First-principles data

Q: What does r²SCAN give for tantalum in place of an palladium atom in amorphous Pd₈₀Si₂₀ (sample mean, one value per site) (remark: not checked against measurements; a learned potential made the glass; some hops differ from the host atom's; sites were chosen for an easy hop of the host's atom)?
A: The Eb(solute–V_Pd), neighbouring pair, positive for attraction is -0.17 eV.